Calculated properties

MgAu8 (space group I4/mmm) by r²SCAN => Au 5d partial density of states at the Fermi level per eV per Au atom 0.098
tetragonal ordered Ta0.5Nb0.5Ir (space group P4/mmm, No. 123) by r²SCAN => Ta 5d partial density of states at the Fermi level per eV per Ta atom 0.79, Nb 4d partial density of states at the Fermi level per eV per Nb atom 0.93, Ir 5d partial density of states at the Fermi level per eV per Ir atom 0.38
trigonal La3As2Te (space group P-3m1, No. 164) by r2SCAN+rVV10 => La 5d partial density of states at the Fermi level per eV per La atom 0.43, La 4f partial density of states at the Fermi level per eV per La atom 0.059, As 4s partial density of states at the Fermi level per eV per As atom 0.001, As 4p partial density of states at the Fermi level per eV per As atom 0.044, Te 5s partial density of states at the Fermi level per eV per Te atom 0.001, Te 5p partial density of states at the Fermi level per eV per Te atom 0.046
rhombohedral La3Pt7Ag2 (space group R-3m, No. 166) by r²SCAN => La 5d partial density of states at the Fermi level per eV per La atom 0.57, La 4f partial density of states at the Fermi level per eV per La atom 0.076, Pt 5d partial density of states at the Fermi level per eV per Pt atom 0.34, Ag 4d partial density of states at the Fermi level per eV per Ag atom 0.055
rhombohedral Rb4LiPa3Te8 (space group R-3m, No. 166) by r2SCAN+rVV10 => Pa 6d partial density of states at the Fermi level per eV per Pa atom 0.48, Pa 5f partial density of states at the Fermi level per eV per Pa atom 1.74, Te 5s partial density of states at the Fermi level per eV per Te atom 0.005, Te 5p partial density of states at the Fermi level per eV per Te atom 0.040
V2Ni9Ga (space group P4/mmm) by r²SCAN => V 3d partial density of states at the Fermi level per eV per V atom 1.66, Ni 3d partial density of states at the Fermi level per eV per Ni atom 0.41, Ga 4s partial density of states at the Fermi level per eV per Ga atom 0.014, Ga 4p partial density of states at the Fermi level per eV per Ga atom 0.33
La2Rh3PdAs4 (space group P-4m2) by r²SCAN => La 5d partial density of states at the Fermi level per eV per La atom 0.48, La 4f partial density of states at the Fermi level per eV per La atom 0.10, Rh 4d partial density of states at the Fermi level per eV per Rh atom 0.68, Pd 4d partial density of states at the Fermi level per eV per Pd atom 0.47, As 4s partial density of states at the Fermi level per eV per As atom 0.043, As 4p partial density of states at the Fermi level per eV per As atom 0.35
cubic CaMg5 (space group F-43m, No. 216) by r²SCAN => Ca 3d partial density of states at the Fermi level per eV per Ca atom 0.59
rhombohedral Ga3Sn2 (space group R-3m, No. 166) by r²SCAN => Ga 4s partial density of states at the Fermi level per eV per Ga atom 0.078, Ga 4p partial density of states at the Fermi level per eV per Ga atom 0.32, Sn 5s partial density of states at the Fermi level per eV per Sn atom 0.061, Sn 5p partial density of states at the Fermi level per eV per Sn atom 0.46
orthorhombic Ce3Rh4Si4 (space group Immm, No. 71) by r²SCAN => Ce 5d partial density of states at the Fermi level per eV per Ce atom 0.51, Ce 4f partial density of states at the Fermi level per eV per Ce atom 2.20, Rh 4d partial density of states at the Fermi level per eV per Rh atom 0.31, Si 3p partial density of states at the Fermi level per eV per Si atom 0.33
orthorhombic SmCoGe2 (space group Cmcm, No. 63) by r²SCAN => Sm 5d partial density of states at the Fermi level per eV per Sm atom 0.46, Co 3d partial density of states at the Fermi level per eV per Co atom 0.77, Ge 4s partial density of states at the Fermi level per eV per Ge atom 0.029, Ge 4p partial density of states at the Fermi level per eV per Ge atom 0.20
tetragonal Pd5Pt4Au (space group P4/mmm, No. 123) by r²SCAN => Pd 4d partial density of states at the Fermi level per eV per Pd atom 1.32, Pt 5d partial density of states at the Fermi level per eV per Pt atom 1.51, Au 5d partial density of states at the Fermi level per eV per Au atom 0.20
Mg2Au8In (space group Immm) by r²SCAN => Au 5d partial density of states at the Fermi level per eV per Au atom 0.059, In 5s partial density of states at the Fermi level per eV per In atom 0.091, In 5p partial density of states at the Fermi level per eV per In atom 0.44
rhombohedral Ba2NiPt6P (space group R-3m, No. 166) by r²SCAN => Ba 5d partial density of states at the Fermi level per eV per Ba atom 0.16, Ni 3d partial density of states at the Fermi level per eV per Ni atom 0.96, Pt 5d partial density of states at the Fermi level per eV per Pt atom 0.37, P 3p partial density of states at the Fermi level per eV per P atom 0.22
monoclinic ordered Zr0.5Ti2.5N2 (space group C2/m, No. 12) by r²SCAN => Zr 4d partial density of states at the Fermi level per eV per Zr atom 0.32, Ti 3d partial density of states at the Fermi level per eV per Ti atom 0.84, N 2p partial density of states at the Fermi level per eV per N atom 0.074
orthorhombic Ca2PtB10 (space group Pbam, No. 55) by r²SCAN => Ca 3d partial density of states at the Fermi level per eV per Ca atom 0.042, Pt 5d partial density of states at the Fermi level per eV per Pt atom 0.063, B 2p partial density of states at the Fermi level per eV per B atom 0.039
tetragonal Hf2NiSi2 (space group P4/mbm, No. 127) by r²SCAN => Hf 5d partial density of states at the Fermi level per eV per Hf atom 0.53, Ni 3d partial density of states at the Fermi level per eV per Ni atom 0.45, Si 3p partial density of states at the Fermi level per eV per Si atom 0.097
CaCoZn3 (space group Cmcm) by r²SCAN => Ca 3d partial density of states at the Fermi level per eV per Ca atom 0.40, Co 3d partial density of states at the Fermi level per eV per Co atom 0.54, Zn 3d partial density of states at the Fermi level per eV per Zn atom 0.008
triclinic Mn3O5F (space group P-1, No. 2) by r2SCAN+U => Mn 3d partial density of states at the Fermi level per eV per Mn atom 0.22, O 2p partial density of states at the Fermi level per eV per O atom 0.061, F 2p partial density of states at the Fermi level per eV per F atom 0.021
UCo2Zn20 (space group Fd-3m) by r²SCAN => U 6d partial density of states at the Fermi level per eV per U atom 0.68, U 5f partial density of states at the Fermi level per eV per U atom 1.69, Co 3d partial density of states at the Fermi level per eV per Co atom 0.70, Zn 3d partial density of states at the Fermi level per eV per Zn atom 0.006
La6SiP2S3 (space group C2/m) by r2SCAN+rVV10 => La 5d partial density of states at the Fermi level per eV per La atom 0.46, La 4f partial density of states at the Fermi level per eV per La atom 0.070, Si 3p partial density of states at the Fermi level per eV per Si atom 0.18, P 3p partial density of states at the Fermi level per eV per P atom 0.063, S 3p partial density of states at the Fermi level per eV per S atom 0.050
TaRuPtCu (space group F-43m) by r²SCAN => Ta 5d partial density of states at the Fermi level per eV per Ta atom 0.13, Ru 4d partial density of states at the Fermi level per eV per Ru atom 0.20, Pt 5d partial density of states at the Fermi level per eV per Pt atom 0.082, Cu 3d partial density of states at the Fermi level per eV per Cu atom 0.027
monoclinic LaYRu (space group P2_1/c, No. 14) by r²SCAN => La 5d partial density of states at the Fermi level per eV per La atom 0.44, La 4f partial density of states at the Fermi level per eV per La atom 0.042, Y 4d partial density of states at the Fermi level per eV per Y atom 0.46, Ru 4d partial density of states at the Fermi level per eV per Ru atom 0.20
orthorhombic Y3Mg2Ru (space group Cmmm, No. 65) by r²SCAN => Y 4d partial density of states at the Fermi level per eV per Y atom 0.57, Ru 4d partial density of states at the Fermi level per eV per Ru atom 0.28
rhombohedral LaYCo6 (space group R3m, No. 160) by r²SCAN => La 5d partial density of states at the Fermi level per eV per La atom 0.44, La 4f partial density of states at the Fermi level per eV per La atom 0.077, Y 4d partial density of states at the Fermi level per eV per Y atom 0.37, Co 3d partial density of states at the Fermi level per eV per Co atom 0.80
tetragonal Hf4Cr4Si7 (space group I4/mmm, No. 139) by r²SCAN => Hf 5d partial density of states at the Fermi level per eV per Hf atom 0.60, Cr 3d partial density of states at the Fermi level per eV per Cr atom 0.87, Si 3p partial density of states at the Fermi level per eV per Si atom 0.12
Ba2InAl (space group Imm2) by r²SCAN => Ba 5d partial density of states at the Fermi level per eV per Ba atom 0.65, In 5s partial density of states at the Fermi level per eV per In atom 0.020, In 5p partial density of states at the Fermi level per eV per In atom 0.52, Al 3p partial density of states at the Fermi level per eV per Al atom 0.63
tetragonal Cr4Mn5 (space group I4/mmm, No. 139) by r²SCAN => Cr 3d partial density of states at the Fermi level per eV per Cr atom 0.39, Mn 3d partial density of states at the Fermi level per eV per Mn atom 0.59
hexagonal ordered Ta0.5Nb0.5S2 (space group P-6m2, No. 187) by r2SCAN+rVV10 => Ta 5d partial density of states at the Fermi level per eV per Ta atom 0.92, Nb 4d partial density of states at the Fermi level per eV per Nb atom 0.97, S 3p partial density of states at the Fermi level per eV per S atom 0.13
tetragonal Ta4CoSi (space group I422, No. 97) by r²SCAN => Ta 5d partial density of states at the Fermi level per eV per Ta atom 0.74, Co 3d partial density of states at the Fermi level per eV per Co atom 0.76, Si 3p partial density of states at the Fermi level per eV per Si atom 0.13
Sc6Zn2Ga (space group Immm) by r²SCAN => Sc 3d partial density of states at the Fermi level per eV per Sc atom 1.02, Zn 3d partial density of states at the Fermi level per eV per Zn atom 0.019, Ga 4s partial density of states at the Fermi level per eV per Ga atom 0.024, Ga 4p partial density of states at the Fermi level per eV per Ga atom 0.17
orthorhombic Nb6Cr5Fe (space group Immm, No. 71) by r²SCAN => Nb 4d partial density of states at the Fermi level per eV per Nb atom 0.45, Cr 3d partial density of states at the Fermi level per eV per Cr atom 0.87, Fe 3d partial density of states at the Fermi level per eV per Fe atom 0.42